Calculated properties

Within r2SCAN+rVV10 with PBEsol's Born charges and ε∞, a periodic (100) heterostructure of rutile-structured TiO2 and SiO2 (1 and 3 cation planes in turn, stress-free, space group P2/m, the ideal rutile cell's axes, single domain at 0 K and fixed strain) (remark: this method missed its lab check; undoped rutile TiO2 comes out much too soft) is found to have a mean static relative permittivity of 32.8, an out-of-plane εs of 15.8, a static k-value in the a direction of 15.8, an εb(0) of 17.2 and a static dielectric constant along c of 65.6.